Formula	Space group	Method	Remark	E_mix (ref. SnTe and SnSe, both Fm-3m) [meV atom⁻¹]
cubic Sn4TeSe3	Pm-3m, No. 221	LDA	doubtful: the cell and its end members may not have kept one structure	23.68